Calculated properties

At the HISS level, the (110) surface of Ta3Nb4Mn (space group P4/mmm) (11.3 Å film) shows a computed VBM–CBM gap of 0.0 eV.
At the r²SCAN level, VMoTa4C6 (100) (space group No. 12) (d_slab = 9.3 Å) (remark: doubtful) shows an electronic density of states near the Fermi level (within about 0.2 eV) of 0.320 states/eV per atom.
At the GGA-PBEsol level, MnPd4Cu3Ni (space group Fmm2) shows a net magnetic moment μ of 0.5 μ_B/atom.
At the r²SCAN+SOC level, Zn2SrGeSi (100) (space group No. 107) (d_slab = 6.5 Å) (remark: doubtful) shows an electronic density of states near the Fermi level (within about 0.2 eV) of 0.416 states/eV per atom.